Simulation summary

C1 Cl4 (I-42m)
functional: SevenNet-l3i5+D3(BJ) (machine-learned potential)
formation energy: -0.30 eV per atom